Computed values

formula & system & theory & remark & in-plane IR intensity per cell (x + y) [km/mol] \\
\hline
OH-terminated α-cristobalite SiO2(101) with 4.9 single Si-OH groups per nm² & band of the rock of CH3 bonded to Ga (the higher in wavenumber of 2 such; 2 modes per cell) at the reacting site after the step Hf-O-H* + GaMe3 → Hf-O-GaMe2* + CH4 (earlier: HfCl4 binds at O-H and loses Cl as HCl, then H2O replaces the grafted group's Cl with OH, releasing HCl (three times)), supercell cross-section 1.6 nm² & DFT-PBEsol & not checked against measurements; the product may have lower forms; rough, from few k-points & 84 \\